DFT results

r2SCAN+U run on Ba2NiTaO6 (Fm-3m) finished: Re(ε) at 633 nm = 1.2, imaginary part of the dielectric function at 633 nm = 0.35
r²SCAN run on SrYb(CN2)Cl2 (Cm) finished: mean Bader atomic volume of strontium = 18.0 Å³, mean Bader atomic volume of ytterbium = 16.4 Å³, mean Bader atomic volume of carbon = 6.3 Å³, mean Bader atomic volume of nitrogen = 17.3 Å³, mean Bader atomic volume of chlorine = 30.6 Å³
r²SCAN run on monoclinic Fe3IrPt6 (P21/m, #11) finished: mean Bader effective charge QB of Fe = 0.89 e, mean Bader effective charge QB of Ir = -0.05 e, mean Bader effective charge QB of Pt = -0.44 e
r2SCAN shifted to the HSE06 gap run on monoclinic Zn(H2PO2)2·H2O (P21/c, #14) finished: RI at 589 nm (along b) = 1.61, n (E ∥ c, λ = 589 nm) = 1.61, refractive index along a* (λ = 589 nm) = 1.63
r²SCAN run on rhombohedral Ho6OsO12 (R-3, #148) finished: largest local spin moment inside an atomic sphere, neglecting 4f moments = 0.90 μB
r²SCAN run on triclinic V2W4Mo (P1, #1) finished: N(EF) = 0.45 per eV per atom
r2SCAN+rVV10 run on tetragonal La4SnBi2 (I-42d, #122) finished: N(EF) = 0.78 per eV per atom
r²SCAN run on tetragonal Au6ZnGe (I4/mmm, #139) finished: ε2^inter(3 eV) = 12, ε2^inter(5 eV) = 5.4
HSE run on hexagonal Rb2OsO3 (P63/m, #176) finished: magnitude of the largest Os magnetic moment within atomic spheres = 0.73 μB, magnitude of the largest O magnetic moment within atomic spheres = 0.18 μB
r²SCAN run on tetragonal Rh2NiSb (P4/mmm, #123) finished: N(EF) with SOC = 0.33 per eV per atom
r2SCAN+rVV10 run on NH4PO2F2 (Pnma) finished: enthalpy of formation = -1.59 eV per atom
r2SCAN+rVV10 run on monoclinic Ag2IrCl8 (C2/m, #12) finished: E_hull = 87 meV per atom, energy of cohesion = 2.76 eV per atom, density ρ = 4.00 g/cm3, E_form (SOC) = -0.550 eV per atom
r²SCAN run on orthorhombic Hf3Ni2Ge3 (Cmcm, #63) finished: 5d orbital population per Hf atom (occupied states) = 3.1, occupied Hf 5d band centre relative to EF = -2.49 eV, 3d orbital population per Ni atom (occupied states) = 8.9, occupied Ni 3d band centre relative to EF = -2.36 eV, 4s orbital population per Ge atom (occupied states) = 1.3, occupied Ge 4s band centre relative to EF = -9.64 eV
r2SCAN+rVV10 run on triclinic C12H18Br6 (P-1, #2) finished: mean Bader effective charge QB of C = 0.01 e, mean Bader effective charge QB of H = 0.05 e, mean Bader effective charge QB of Br = -0.17 e
r²SCAN run on Na3Zn2AuO6 (C2/m) finished: valence-band hole effective mass at an angle of 11° to the reciprocal axis a* = 1.9 m_0, hole effective mass mh* at 11° from [001] = 3.4 m_0, b-axis hole mass mh,b = 3.7 m_0
r²SCAN run on orthorhombic Ag3Au5 (Cmmm, #65) finished: abs. cross section per particle volume (small sphere in water, 400–700 nm) = 35 μm²/μm³, abs. cross section per particle volume (small sphere in water, 700–1350 nm) = 0.82 μm²/μm³